Calculated properties

HSE06 predicts that a (130) slab of BaCuLaO3 in Cmcm (top layer O, then CuO2, from the bulk band edges) has an E_vac − E_CBM of 0.89 eV.
HSE06 gives a (110) slab of AgO5PSn in C2/c (top layer Ag, then O and OP, from the bulk band edges) an E_vac − E_CBM of 3.72 eV.
r²SCAN+U gives a (11-20) slab of hexagonal perovskite rubidium nickel chloride (top layer Cl, then RbNiCl, from the bulk band edges) an E_vac − E_CBM of 3.88 eV.
HSE06 gives a (001) slab of YPO4 (yttrium phosphate) in P2_1/c (top layer O, then 2 O, from the bulk band edges) an E_vac − E_CBM of 1.44 eV.
HSE06 gives a (001) slab of SeS (selenium monosulfide) in P1 (top layer a half-occupied layer of Se, then S, S, Se and Se, from the bulk band edges) an E_vac − E_CBM of 3.38 eV.
HSE06 predicts that a (110) slab of KP3Si2 in C2/c (top layer 2 P, then 2 Si, from the bulk band edges) has an E_vac − E_CBM of 3.43 eV.
r²SCAN gives a (011) slab of BaTeO3 (barium tellurite) in P2_1/m (top layer Te, then O, from the bulk band edges) an E_vac − E_CBM of 2.27 eV.
r²SCAN gives a (201) slab of alpha-magnesium nitride (top layer a half-occupied layer of Mg, then Mg (out of Mg2N), N, MgN (out of Mg2N), a half-occupied layer of Mg and Mg, from the bulk band edges) an E_vac − E_CBM of 1.79 eV.